First-principles data

formula & symmetry & case & theory & result \\
\hline
ZrHfZn intermetallic & No. 107 & lattice fixed to that of ZrTiZn & N12 & calculated band gap Eg 0.00 eV \\
ordered In0.5Al0.5Sb & No. 156 & (0001) biaxial strain, ε = -0.75% & r2SCAN0 & calculated lowest direct bandgap 1.975 eV \\